First-principles data

Q: What does transition-state theory on optB88-vdW//r2SCAN+rVV10 (no better than guessing on published processes) give for the initial uptake of WF6 after the inhibitor aniline (100 Pa; a full layer wherever it stays) on pristine TiN(100) against an amorphous SiO2 surface carrying 4.1 OH groups per nm² (P_prec = 10 Pa) (remark: r2SCAN+rVV10 missed its lab check on sticking probabilities; first steps on ideal surfaces, not a film's selectivity; one patch of a glass that a learned potential made; the slab has a lower form; this approach missed its lab check on selectivity; uptake on TiN(100) is rough)?
A: The log₁₀(r(TiN(100))/r(SiO2)), T = 250 °C is -5.8, the log₁₀(r(TiN(100))/r(SiO2)), T = 400 °C is -4.2 and the log₁₀(r(TiN(100))/r(SiO2)), T = 550 °C is -3.2.